- rock-salt hafnium carbide (No. 225), Ni_Hf, substituted fraction x = 1/16: PET-OMat-S (machine-learned potential) substitution energy 5.73 eV
- Hf2Ir (No. 227): HSE06 (remark: doubtful: it includes the strain energy of another functional's geometry) energy of formation -0.81 eV per atom
- WC-type ruthenium monoboride, Ag_Ru, substituted fraction x = 1/18: PBEsol density of states within about 0.4 eV of the Fermi level 0.349 states/eV per atom
- (100) In3PAs2 surface (No. 44), slab thickness = 4.3 Å: LDA (remark: doubtful: it includes the strain energy of another functional's geometry) surface energy 0.57 J/m²
- (10-10) ZrNbMn4 surface (No. 164), slab thickness = 12.5 Å: PBEsol (remark: doubtful) calculated band gap 0.00 eV
- VIrCoAl (No. 216), Ir_Al[0], 32-site supercell: r2SCAN mean outward shift of the defect site's first shell of neighbours 0.046 Å, largest shift of a host atom 0.092 Å
- TaIr5 (Cmmm), (010) surface, 17.4 Å film: HSE06 density of states within about 0.2 eV of the Fermi level 0.606 states/eV per atom
- Zr4NiCu (I422): HSE06 (remark: doubtful: the cell's symmetry or starting geometry may have kept it from a lower structure) density of states within about 0.4 eV of the Fermi level 0.827 states/eV per atom
- (010) Hf2NbWC4 surface (No. 12), slab thickness = 4.7 Å: r2SCAN work function 3.81 eV
- (010) BaCo2Ga5 surface (No. 71), slab thickness = 13.7 Å: PBEsol work function 3.78 eV
- Ca2AuNi3Ge4 (No. 115), Ge_Ni[0] (4-fold site), 30-site supercell: r2SCAN density of states within about 0.4 eV of the Fermi level 0.420 states/eV per atom
- (100) Ti4Co surface (No. 87), slab thickness = 3.5 Å: r2SCAN mean distance to the nearest neighbour 2.501 Å, distance between the film's outermost nuclei 2.082 Å, shortest distance between two atoms 2.427 Å
- In7P4As2Sb (No. 8), In_P[0] (site 4 of 4), relative to the pure elements, supercell of 42 atoms: LDA (remark: doubtful: it includes the strain energy of another functional's geometry) defect formation energy 1.74 eV
- AgSnBi (No. 166): MACE-MPA-0 (machine-learned potential) volume 30.2 Å³ per atom
- WFe4Al (No. 216): PBEsol density of states within about 0.4 eV of the Fermi level 1.013 states/eV per atom, spin polarisation near the Fermi level -11.48 %, largest spin moment on one atom 1.534 μB
- (001) RhNbO4 surface (No. 13), slab thickness = 12.8 Å: r²SCAN+D3(BJ) surface energy 1.85 J/m²